We ran r2SCAN+rVV10 on ordered Cs$_{1.5}$Na$_{0.5}$ThTe$_3$ (No. 12) and found that its energy of formation is -1.4 eV per atom.

We ran r²SCAN on Na2EuGe6O14 (C2) and found that its energy of formation is -2.0 eV per atom.

When scandium sesquiselenide (No. 163) is calculated with r²SCAN, the energy of formation is -2.0 eV per atom.

We ran r2SCAN+rVV10 on ordered CsMg$_{0.5}$Cd$_{0.5}$Br$_3$ (No. 166) and found that its energy of formation is -1.7 eV per atom.

We ran r2SCAN+U on K$_3$Sr$_2$NpO$_6$ (No. 12) and found that its energy of formation is -2.7 eV per atom.

When K2IrH6 (Fm-3m) is calculated with r²SCAN, the energy of formation is -0.2 eV per atom.

We ran r²SCAN on Na$_2$BiInS$_4$ (No. 10) and found that its energy of formation is -1.0 eV per atom.

When Nb$_3$Mn$_8$Si (No. 156) is calculated with r²SCAN, the energy of formation is 0.0 eV per atom.